Calculated properties

Calculations on Cu2Ti3O7 (copper titanium oxide) in No. 14 with r2SCAN yield a modulus of rigidity of 44 GPa and a Young's modulus E of 118 GPa.

With r2SCAN, we obtain for AlOF in No. 62 a modulus of rigidity of 65 GPa and a Young's modulus E of 160 GPa.

Calculations on NaSr4Ni4PtCu2 in No. 164 with r2SCAN+rVV10 yield a modulus of rigidity of 16 GPa and a Young's modulus E of 43 GPa.

Calculations on Hg2CdZnS4 (mercury cadmium zinc sulfide) in No. 3 with r2SCAN yield a modulus of rigidity of 19 GPa and a Young's modulus E of 52 GPa.

With r2SCAN, we obtain for CdAl2SiP4 in No. 31 a modulus of rigidity of 46 GPa and a Young's modulus E of 118 GPa.

Calculations on Ga7SiCN7 in No. 160 with r2SCAN yield a modulus of rigidity of 115 GPa and a Young's modulus E of 288 GPa.

With r2SCAN, we obtain for Li2Pt2Ti2O9 in P-1 a modulus of rigidity of 69 GPa and a Young's modulus E of 179 GPa.

With r2SCAN, we obtain for Li13CuZr7N14 (lithium copper zirconium nitride) in No. 143 a modulus of rigidity of 123 GPa and a Young's modulus E of 288 GPa.

Calculations on Ni9O14 (nickel oxide) in No. 2 with r2SCAN+U yield a modulus of rigidity of 89 GPa and a Young's modulus E of 231 GPa.

Calculations on Ce2Mo3O12 (cerium molybdenum oxide) in No. 15 with r2SCAN yield a modulus of rigidity of 30 GPa and a Young's modulus E of 76 GPa.

Calculations on BiIrMo3O12 (bismuth iridium molybdenum oxide) in No. 148 with r2SCAN yield a modulus of rigidity of 14 GPa and a Young's modulus E of 34 GPa.

Calculations on Y2IrGe6 (yttrium iridium germanide) in No. 64 with r2SCAN yield a modulus of rigidity of 64 GPa and a Young's modulus E of 159 GPa.